First-principles data

Formula, Space group, System, Theory, Remark, Result
VIrAl₂, "Fm3̄m, #225", -, DFT-LDA, -, D(E) averaged from about 0.2 eV below to about 0.2 eV above EF 0.563 states/eV per atom; Fermi velocity averaged over the Fermi surface 4.272 10⁵ m/s; spin polarization near the Fermi level 66.61 %; arithmetic mean of the Voigt and Reuss shear moduli 97.63 GPa; Hill-averaged Young's modulus 251.4 GPa; elastic stiffness constant C11 271.1 GPa
Ca4IrCu, C2/c, "(001) surface, 10.6 Å film", LDA (VWN), -, D(E) averaged from about 0.2 eV below to about 0.2 eV above EF 0.667 states/eV per atom
YNi2Ga, -, "(11-20) film, about 12 Å thick (on the ordered crystal's own axes), with Al for the outermost Ga", MVS, -, D(E) averaged from about 0.2 eV below to about 0.2 eV above EF 0.705 states/eV per atom
Pd8AgZn2, Immm, "(010) surface, 10.3 Å film", DFT-LDA, -, D(E) averaged from about 0.2 eV below to about 0.2 eV above EF 1.117 states/eV per atom
AgAl₆(112̄0), "R3̄m, #166", 7.2 Å film, DFT-LDA, -, D(E) averaged from about 0.2 eV below to about 0.2 eV above EF 0.394 states/eV per atom
PdHg(001), "P2₁3, #198", 5.2 Å film, HSEsol+SOC, doubtful, D(E) averaged from about 0.2 eV below to about 0.2 eV above EF 0.300 states/eV per atom
CrCuAl(100), "P4/nmm, #129", 8.8 Å film, DFT (PBEsol), -, D(E) averaged from about 0.2 eV below to about 0.2 eV above EF 0.653 states/eV per atom
Hf3TaNi2, Fmm2, -, HSE06 hybrid DFT, -, D(E) averaged from about 0.2 eV below to about 0.2 eV above EF 0.591 states/eV per atom
BaNi₂SnSb, "P4/nmm, #129", -, DFT (PBEsol), doubtful, D(E) averaged from about 0.2 eV below to about 0.2 eV above EF 0.613 states/eV per atom
Sc₅Ag₄Zn(110), "P4/mmm, #123", 9.5 Å film, DFT (PBEsol), -, D(E) averaged from about 0.2 eV below to about 0.2 eV above EF 1.097 states/eV per atom
IrCo₅Al₆(010), "Cmmm, #65", 18.2 Å film, vdW-DF-cx, -, D(E) averaged from about 0.2 eV below to about 0.2 eV above EF 0.467 states/eV per atom
PuNiC₂(010), "Amm2, #38", 4.5 Å film, HSE06 hybrid DFT, -, D(E) averaged from about 0.2 eV below to about 0.2 eV above EF 0.147 states/eV per atom; spin polarization near the Fermi level 20.00 %; maximum local spin moment 4.490 μ_B
ordered Sr₁.₅Ca₀.₅Zn(110), "P4mm, #99", 8.1 Å film, DFT (PBEsol), doubtful, D(E) averaged from about 0.2 eV below to about 0.2 eV above EF 0.910 states/eV per atom
ZrNiAl, P-62m, "(10-10) surface, 5.9 Å film", DFT (PBEsol), -, D(E) averaged from about 0.2 eV below to about 0.2 eV above EF 0.928 states/eV per atom
Y₃Ni₂AuIn₃, "P6̄2m, #189", -, HSE06 hybrid DFT, -, D(E) averaged from about 0.2 eV below to about 0.2 eV above EF 0.474 states/eV per atom
Ti₂W₂C₃(110), "C2/m, #12", 8.7 Å film, HSE06 hybrid DFT, -, D(E) averaged from about 0.2 eV below to about 0.2 eV above EF 0.357 states/eV per atom
Y₂ZrN₃, "P3̄m1, #164", -, DFT (PBEsol), -, D(E) averaged from about 0.2 eV below to about 0.2 eV above EF 0.189 states/eV per atom; arithmetic mean of the Voigt and Reuss shear moduli 147.4 GPa; Hill-averaged Young's modulus 356.2 GPa; elastic stiffness constant C11 392.2 GPa; elastic stiffness constant C12 103.3 GPa; elastic stiffness constant C13 111.6 GPa
Co3Ga2, P4/mmm, -, HSE06 hybrid DFT, "doubtful: the cells may be in different spin or electronic states, so their differences needn't come from the stated change", D(E) averaged from about 0.2 eV below to about 0.2 eV above EF 0.338 states/eV per atom; spin polarization near the Fermi level -11.23 %; maximum local spin moment 2.278 μ_B
BaRhPdSb₂, -, "thin (100)-oriented layer, about 9 Å thick (on the ordered crystal's own axes), with Ni for the outermost Rh", r2SCAN meta-GGA, doubtful, D(E) averaged from about 0.2 eV below to about 0.2 eV above EF 0.549 states/eV per atom
Y₄Zn₃Al(101̄0), "R3̄m, #166", 5.8 Å film, r2SCAN+D3(BJ), -, D(E) averaged from about 0.2 eV below to about 0.2 eV above EF 0.852 states/eV per atom
MgNi₂In₄(112̄0), "R3̄m, #166", 10.7 Å film, DFT (PBEsol), -, D(E) averaged from about 0.2 eV below to about 0.2 eV above EF 0.521 states/eV per atom
fcc Au, -, -, HSE06 hybrid DFT, -, D(E) averaged from about 0.2 eV below to about 0.2 eV above EF 0.230 states/eV per atom; Fermi velocity averaged over the Fermi surface 16.47 10⁵ m/s
Ba2Pd6GaAs, R-3m, "(11-20) surface, 9.9 Å film", vdW-DF3-opt2, -, D(E) averaged from about 0.2 eV below to about 0.2 eV above EF 0.604 states/eV per atom
NiAgZn₄(100), "C2/m, #12", 17.2 Å film, OFR2, doubtful, D(E) averaged from about 0.2 eV below to about 0.2 eV above EF 0.313 states/eV per atom
Rb₂TaF₂Br₄(110), "C2/m, #12", 5.9 Å film, DFT (PBEsol), -, D(E) averaged from about 0.2 eV below to about 0.2 eV above EF 0.542 states/eV per atom
ScMoC₂, -, "thin (112̄0)-oriented layer, about 8 Å thick (on the ordered crystal's own axes)", HISS, -, D(E) averaged from about 0.2 eV below to about 0.2 eV above EF 0.319 states/eV per atom
La₃Pt₂NiZnSn₂(010), "Amm2, #38", 19.4 Å film, DFT (PBEsol), -, D(E) averaged from about 0.2 eV below to about 0.2 eV above EF 0.688 states/eV per atom
Sc₃Ni₂Ga, "P4/mmm, #123", -, OFR2, -, D(E) averaged from about 0.2 eV below to about 0.2 eV above EF 0.638 states/eV per atom
Ba₂Pd₆GaAl(112̄0), "R3̄, #148", 10.0 Å film, HSE06 hybrid DFT, -, D(E) averaged from about 0.2 eV below to about 0.2 eV above EF 0.293 states/eV per atom
BaLaPd₂P₂(112̄0), "P3̄m1, #164", 4.2 Å film, r2SCAN meta-GGA, doubtful, D(E) averaged from about 0.2 eV below to about 0.2 eV above EF 0.809 states/eV per atom
Mo₂Ru₅(0001), "R3̄m, #166", 15.5 Å film, r2SCAN meta-GGA, -, D(E) averaged from about 0.2 eV below to about 0.2 eV above EF 1.093 states/eV per atom
Ti₅V₇(101̄0), "P3̄m1, #164", 8.6 Å film, r2SCAN meta-GGA, -, D(E) averaged from about 0.2 eV below to about 0.2 eV above EF 1.445 states/eV per atom